Computed values

| Crystal | Space group | Functional | Result |
|---|---|---|---|
| Th3AmO8 | R-3m | r²SCAN shifted to the HSE06 gap | no(589 nm) 2.13; RI at 589 nm (along c) 2.16 |
| NbRhS4 | Pmn21 | r²SCAN+rVV10 shifted to the HSE06 gap | na(589 nm) 3.70; refractive index at 589 nm for light polarized along b 4.38; RI at 589 nm (along c) 3.29 |